DFT results

K (Fm-3m); r2SCAN (remark: doubtful: it includes the strain energy of another functional's geometry); E − E_bcc: 2.00 meV/atom
Rb (rubidium) (I4/mmm); PBE (remark: doubtful: it includes the strain energy of another functional's geometry); E − E_bcc: 0.23 meV/atom